| Compound | Symmetry | Method | DOS within ~0.4 eV of E$_{F}$ [states/eV per atom] |
|---|---|---|---|
| Ti6HfCN6 | R3m | vdW-DF | 0.400 |